Simulation summary

| Formula | Space group | Method | Calculated smallest direct gap [eV] | Calculated band gap with SOC [eV] |
|---|---|---|---|---|
| orthorhombic Ba₃Ti₂O₇ | Fmm2, no. 42 | HSE06 | 4.03 | 3.87 |